With r2SCAN+rVV10, we obtain for CoCp(CO)2 adsorbed on bare Co(0001) (coverage 1.19 per nm², intact) a shortest bond from adsorbate Co to surface Co of 2.48 Å, a shortest bond from adsorbate O to surface Co of 2.14 Å, a shortest bond from adsorbate C to surface Co of 2.02 Å, a largest change in Co-C bond length on adsorption of 0.154 Å, a largest change in C-O bond length on adsorption of 0.081 Å and a largest change in C-C bond length on adsorption of -0.013 Å.